Computed values

tetragonal GeSi3 [P-4m2, no. 115], Rh atom occupying a Si lattice site (Rh_{Si}), an ordered alloy, on the 1c site with 4 Si neighbours at a mean 2.36 Å by HSE06 hybrid DFT → distance from the Rh atom to its nearest neighbour, Si (charge -1) 2.28 Å, displacement of the Rh atom from the lattice site (charge -1) 0.30 Å